DFT results

Calculations on orthoferrite FeO<sub>3</sub>Sm [#62] with PBE+D3 (remark: in its own antiferromagnetic order; 4f moments left out) yield a total magnetic moment per atom of 0.0 μB/atom. When it is measured, the saturation moment per atom is 0.0082 μB (orthoferrite, in a saturating field, weak ferromagnetic moment of canted antiferromagnet).